Formula & Space group & Theory & Result \\
\hline
ZrNiGe & Pnma & DFT (r2SCAN) & interband contribution to ε$_2$ at 0.5 eV 29; interband contribution to ε$_2$ at 0.75 eV 42; interband contribution to ε$_2$ at 1 eV 42; interband contribution to ε$_2$ at 1.25 eV 33; interband contribution to ε$_2$ at 1.5 eV 25; interband contribution to ε$_2$ at 2 eV 21 \\
Pt2AuB & R3m & DFT (r2SCAN) & interband contribution to ε$_2$ at 3 eV 9.9; interband contribution to ε$_2$ at 5 eV 8.6 \\
Ti$_2$AlN & No. 166 & DFT (r2SCAN) & interband contribution to ε$_2$ at 0.5 eV 38; interband contribution to ε$_2$ at 0.75 eV 36; interband contribution to ε$_2$ at 1 eV 30; interband contribution to ε$_2$ at 1.25 eV 27; interband contribution to ε$_2$ at 1.5 eV 23; interband contribution to ε$_2$ at 2 eV 19 \\
AcPtSn$_2$ & No. 63 & DFT (r2SCAN) & interband contribution to ε$_2$ at 3 eV 14; interband contribution to ε$_2$ at 5 eV 7.5 \\
Sr$_7$Sb$_3$O$_2$ & No. 139 & r2SCAN+rVV10 & interband contribution to ε$_2$ at 0.5 eV 14; interband contribution to ε$_2$ at 0.75 eV 9.5; interband contribution to ε$_2$ at 1 eV 6.3; interband contribution to ε$_2$ at 1.25 eV 2.5; interband contribution to ε$_2$ at 1.5 eV 1.5; interband contribution to ε$_2$ at 2 eV 0.16 \\
ScZrGa & No. 194 & DFT (r2SCAN) & interband contribution to ε$_2$ at 3 eV 13; interband contribution to ε$_2$ at 5 eV 7.9 \\
PdPt$_3$ & No. 139 & DFT (r2SCAN) & interband contribution to ε$_2$ at 0.5 eV 160; interband contribution to ε$_2$ at 0.75 eV 73; interband contribution to ε$_2$ at 1 eV 50; interband contribution to ε$_2$ at 1.25 eV 38; interband contribution to ε$_2$ at 1.5 eV 31; interband contribution to ε$_2$ at 2 eV 22 \\
YRuCu & Imma & DFT (r2SCAN) & interband contribution to ε$_2$ at 3 eV 16; interband contribution to ε$_2$ at 5 eV 7.4 \\
CaLaSeS & No. 160 & r2SCAN+rVV10 & interband contribution to ε$_2$ at 3 eV 0.96; interband contribution to ε$_2$ at 5 eV 5.8 \\
CaLa$_5$Ga$_6$ & No. 65 & DFT (r2SCAN) & interband contribution to ε$_2$ at 3 eV 9.5; interband contribution to ε$_2$ at 5 eV 5.3 \\
Ta4W3Mo & Pmmm & DFT (r2SCAN) & interband contribution to ε$_2$ at 0.5 eV 29; interband contribution to ε$_2$ at 0.75 eV 23; interband contribution to ε$_2$ at 1 eV 23; interband contribution to ε$_2$ at 1.25 eV 23; interband contribution to ε$_2$ at 1.5 eV 24; interband contribution to ε$_2$ at 2 eV 14 \\
Zr$_2$Ni$_3$Zn & No. 194 & DFT (r2SCAN) & interband contribution to ε$_2$ at 0.5 eV 76; interband contribution to ε$_2$ at 0.75 eV 56; interband contribution to ε$_2$ at 1 eV 64; interband contribution to ε$_2$ at 1.25 eV 49; interband contribution to ε$_2$ at 1.5 eV 35; interband contribution to ε$_2$ at 2 eV 30 \\
Hf2MnAg & P4/mmm & DFT (r2SCAN) & interband contribution to ε$_2$ at 0.5 eV 58; interband contribution to ε$_2$ at 0.75 eV 35; interband contribution to ε$_2$ at 1 eV 21; interband contribution to ε$_2$ at 1.25 eV 16; interband contribution to ε$_2$ at 1.5 eV 20; interband contribution to ε$_2$ at 2 eV 17 \\
ZrTi$_2$PtN & No. 123 & DFT (r2SCAN) & interband contribution to ε$_2$ at 0.5 eV 38; interband contribution to ε$_2$ at 0.75 eV 33; interband contribution to ε$_2$ at 1 eV 31; interband contribution to ε$_2$ at 1.25 eV 28; interband contribution to ε$_2$ at 1.5 eV 25; interband contribution to ε$_2$ at 2 eV 17 \\
Cu$_3$Te$_4$ & No. 12 & r2SCAN+rVV10 & interband contribution to ε$_2$ at 3 eV 4.7; interband contribution to ε$_2$ at 5 eV 11 \\
LaAlBi$_2$ & No. 191 & r2SCAN+rVV10 & interband contribution to ε$_2$ at 3 eV 18; interband contribution to ε$_2$ at 5 eV 8.2 \\
Li3Rh2Ga3 & R3m & DFT (r2SCAN) & interband contribution to ε$_2$ at 3 eV 7.6; interband contribution to ε$_2$ at 5 eV 3.9 \\
CaGa & No. 63 & DFT (r2SCAN) & interband contribution to ε$_2$ at 0.5 eV 10; interband contribution to ε$_2$ at 0.75 eV 12; interband contribution to ε$_2$ at 1 eV 12; interband contribution to ε$_2$ at 1.25 eV 20; interband contribution to ε$_2$ at 1.5 eV 24; interband contribution to ε$_2$ at 2 eV 15 \\
HfRhIrIn & No. 119 & DFT (r2SCAN) & interband contribution to ε$_2$ at 3 eV 16; interband contribution to ε$_2$ at 5 eV 13 \\
Hf$_5$ZrZn$_4$ & No. 123 & DFT (r2SCAN) & interband contribution to ε$_2$ at 3 eV 15; interband contribution to ε$_2$ at 5 eV 7.2 \\
Sr$_2$Ca$_3$Pd$_2$ & No. 12 & DFT (r2SCAN) & interband contribution to ε$_2$ at 3 eV 4.5; interband contribution to ε$_2$ at 5 eV 2.7 \\
Tm$_4$Rh$_7$Ge$_6$ & No. 229 & DFT (r2SCAN) & interband contribution to ε$_2$ at 3 eV 16; interband contribution to ε$_2$ at 5 eV 9.0 \\
YRhSi & No. 62 & DFT (r2SCAN) & interband contribution to ε$_2$ at 0.5 eV 33; interband contribution to ε$_2$ at 0.75 eV 33; interband contribution to ε$_2$ at 1 eV 32; interband contribution to ε$_2$ at 1.25 eV 22; interband contribution to ε$_2$ at 1.5 eV 18; interband contribution to ε$_2$ at 2 eV 14 \\
V$_2$RhIr$_3$ & No. 65 & DFT (r2SCAN) & interband contribution to ε$_2$ at 3 eV 29; interband contribution to ε$_2$ at 5 eV 9.0 \\